DFT results

When the vacancy–hydrogen complex (Va_O–H_i) in polar orthorhombic hafnium oxide [Pca21, no. 29] (in its lowest form at each charge) is calculated with HSE06 (remark: not checked against measurements), the relaxation volume (charge state -1, electron reservoir at the VBM) is 1.0 Å3, the ΔV_rel (q = -1, E_F = E_C) is -0.4 Å3, the strain derivative of the defect formation energy, dE_f/dε, for biaxial tension in the (001) plane, q = -1, E_F at the VBM is -8 meV/% and the dE^f/dε under [100] uniaxial tension, charge state -1, E_F = E_V is 20 meV/%.
We ran DD-r2SCAN on the phosphorus–hydrogen complex (P_C–H_i) in 4H-silicon carbide [P63mc, no. 186] (in its lowest form at each charge) (remark: the pair may not be bound; not checked against measurements) and found that its relaxation volume (charge state +2, electron reservoir at the VBM) is 15.3 Å3, its ΔV_rel (q = +2, E_F = E_C) is 16.2 Å3, its strain derivative of the defect formation energy, dE_f/dε, for biaxial tension in the (001) plane, q = +2, E_F at the VBM is -426 meV/%, its lowest slope of formation energy vs. tensile strain among defect orientations, uniaxial stress along [100], charge +2, Fermi level at the valence band maximum is -178 meV/% and its formation energy change per unit tensile strain under [100] uniaxial stress, highest value over orientations, q = +2, E_F at the valence band maximum is -163 meV/%.